- Ni3Fe, (111) film, about 10 Å thick, with platinum in place of the outermost nickel: DFT (PBE) (remark: doubtful) density of states within about 0.2 eV of the Fermi level 0.813 states/eV per atom, spin polarisation near the Fermi level -51.35 %
- In2BAlN4 (I-4), Zn substituting for In (site 2 of 2), 1 in 10: r2SCAN meta-GGA largest spin moment on one atom 0.106 μB